Calculated properties

Calculations on tetragonal TiWO5 (P4/nmm) with HSE06 yield a formation energy per atom of -2.54 eV atom⁻¹.
With r²SCAN, we obtain for Mg2Ni9Ga8 (P6/mmm) a formation energy per atom of -0.39 eV atom⁻¹.
With r²SCAN, we obtain for CaCo2B2 (Fddd) a formation energy per atom of -0.31 eV atom⁻¹.
With r²SCAN, we obtain for trigonal BiSbTe4 (P3m1) a formation energy per atom of -0.15 eV atom⁻¹.